First-principles data

CuCo4GaSe8 (F-43m) by DFT (r2SCAN) → shear modulus 50.7 GPa, Young's modulus 129 GPa, Poisson ratio 0.28, density 6.50 g/cm³, hydrostatic bulk modulus 96.8 GPa, universal anisotropy index 0.19
LaCo3CuC (P6/mmm) by DFT (r2SCAN) → shear modulus 75.8 GPa, Young's modulus 195 GPa, Poisson ratio 0.29, density 8.57 g/cm³, hydrostatic bulk modulus 153 GPa, universal anisotropy index 0.30
nickel(II) metaborate (C2/c) by r²SCAN+U → shear modulus 125 GPa, Young's modulus 313 GPa, Poisson ratio 0.25, density 4.46 g/cm³, hydrostatic bulk modulus 207 GPa, universal anisotropy index 0.39
Y₃RuAl₃Si₂ (P6̄2m) by DFT (r2SCAN) → shear modulus 73.8 GPa, Young's modulus 178 GPa, Poisson ratio 0.20, density 4.80 g/cm³, hydrostatic bulk modulus 99.0 GPa, universal anisotropy index 0.38
Ca₂RhH₅ (I4mm) by DFT (r2SCAN) → shear modulus 39.1 GPa, Young's modulus 94.1 GPa, Poisson ratio 0.20, density 3.35 g/cm³, hydrostatic bulk modulus 53.1 GPa, universal anisotropy index 0.14 [observed: Ca2RhH5 (fluorite-type metal lattice, Fm-3m): density = 3.4 g/cm³]
Mg₂TiRh₄Ga (P4/mmm) by DFT (r2SCAN) → shear modulus 88.0 GPa, Young's modulus 226 GPa, Poisson ratio 0.29, density 8.47 g/cm³, hydrostatic bulk modulus 176 GPa, universal anisotropy index 0.01
NaSmSe2 (R-3m) by r²SCAN+rVV10 → shear modulus 28.0 GPa, Young's modulus 68.9 GPa, Poisson ratio 0.23, density 5.26 g/cm³, hydrostatic bulk modulus 41.4 GPa, universal anisotropy index 0.42
Ti₂IrSe₆ (C2/m) by r²SCAN+rVV10 → shear modulus 20.3 GPa, Young's modulus 51.8 GPa, Poisson ratio 0.28, density 6.47 g/cm³, hydrostatic bulk modulus 33.3 GPa, universal anisotropy index 3.8